Computed values

| Compound | Symmetry | System | Functional | Remark | (2+/+) thermodynamic transition level above the valence band edge [eV] | (2+/+) thermodynamic transition level below the conduction band edge [eV] | (+/0) thermodynamic transition level above the valence band edge [eV] | Donor ionization energy (+/0) [eV] |
|---|---|---|---|---|---|---|---|---|
| tetragonal BaMgO2 | P4/nmm | V_O, at (0.75, 0.25, 0), Wyckoff 2a | HSE06 hybrid DFT | further charges may be stable | 2.91 | 1.27 | 3.52 | 0.66 |